DFT results

compound & symmetry & functional & remark & result \\
\hline
HfTi3S3Se5 & No. 156 & rVV10 & - & average volume per atom 22.3 Å³/atom \\
RuPSe & P21/c & optPBE-vdW & without LO-TO splitting & highest phonon wavenumber at q = 0 (without LO–TO splitting) 365 cm-1 \\